Calculated properties

Q: What does transition-state theory on optB88-vdW//r2SCAN+rVV10 give for the reaction RuCpEt(CO)2 → Ru(C5H5)Et(CO)* + CO* (RuCpEt(CO)2 = dicarbonyl(cyclopentadienyl)(ethyl)ruthenium) at a full inhibitor layer of bis(dimethylamino)dimethylsilane (bound by SiMe2(NMe2)2 → SiC4H12N* + C2H6N*; 1.1 per nm²), less one molecule per cell, on clean TiN (100) facet (lateral cell area 1.78 nm², under 10 Pa of gas) (remark: not checked against measurements; an unconfirmed saddle; other bonds change too; the product can fall back, so it assumes a further step that takes 1 s; with estimated vibrations)?
A: The log10 of the net rate per site in s⁻¹ at 150 °C, for this reaction in the absence of competing ones is -4.1, the log10 of the net rate per site in s⁻¹ at 250 °C, for this reaction in the absence of competing ones is -6.4 and the log10 of the net rate per site in s⁻¹ at 350 °C, for this reaction in the absence of competing ones is -8.0.

Task: estimate the transition-state theory on optB88-vdW//r2SCAN+rVV10 result for the reaction O-H* + Ru(PhEt)(Et-chd) → O-Ru(Et-chd)(PhEt·H)* (Ru(PhEt)(Et-chd) = (1-ethyl-1,4-cyclohexadiene)(ethylbenzene)ruthenium) on amorphous InGaZnO4 with 6.9×10¹⁴ OH/cm² (lateral cell area 1.16 nm², under 10 Pa of gas) (remark: r2SCAN+rVV10 missed its lab check on sticking probabilities; a higher saddle may lie on the way; a lower path may exist; an unconfirmed saddle; crowded by its periodic images; from a constrained structure, not a true saddle; one patch of a glass that a learned potential made; the product can fall back, so it assumes a further step that takes 1 s; the slab has a lower form; with estimated vibrations).
Answer: log10 of the net rate per site in s⁻¹ at 150 °C, for this reaction in the absence of competing ones -9.8, log10 of the net rate per site in s⁻¹ at 250 °C, for this reaction in the absence of competing ones -10.3, log10 of the net rate per site in s⁻¹ at 350 °C, for this reaction in the absence of competing ones -11.2 and log10 of the net rate per site in s⁻¹ at 450 °C, for this reaction in the absence of competing ones -11.9

Task: estimate the transition-state theory on r2SCAN+rVV10 result for the reaction [C4H9S]* + WOCl4 → Cl* + [C4H9S]WOCl3 at a full inhibitor layer of butanethiol (bound by BuSH → C4H9S* + ½ H2; 6.1 per nm²), less one molecule per cell, on bare W(110) surface (lateral cell area 1.48 nm², under 10 Pa of gas) (remark: not checked against measurements; from a constrained structure, not a true saddle; the adsorbed precursor is ionized, so this holds only at about one per cell; the reference layer relaxed to a lower form; the top may be a constrained point on the way into the layer; with estimated vibrations).
Answer: log10 of the net rate per site in s⁻¹ at 250 °C, for this reaction in the absence of competing ones -7.8, log10 of the net rate per site in s⁻¹ at 400 °C, for this reaction in the absence of competing ones -2.6 and log10 of the net rate per site in s⁻¹ at 550 °C, for this reaction in the absence of competing ones -1.0

Task: estimate the transition-state theory on HSE06-D3(BJ)//r2SCAN+rVV10 result for the reaction Mo(CO)2(NO)* + H2 → Mo(CO)(NO)(H2)* + CO on amorphous TiO2 with 4.1 OH per nm², carrying the product of O-H* + Mo(MeCp)(CO)2(NO) → O-Mo(CO)2(NO)* + MeCpH (lateral cell area 1.46 nm², under 10 Pa of gas) (remark: not checked against measurements; one patch of a glass that a learned potential made; with estimated vibrations).
Answer: log10 of the net rate per site in s⁻¹ at 150 °C, for this reaction in the absence of competing ones -17.8, log10 of the net rate per site in s⁻¹ at 250 °C, for this reaction in the absence of competing ones -14.0, log10 of the net rate per site in s⁻¹ at 350 °C, for this reaction in the absence of competing ones -11.3 and log10 of the net rate per site in s⁻¹ at 450 °C, for this reaction in the absence of competing ones -9.4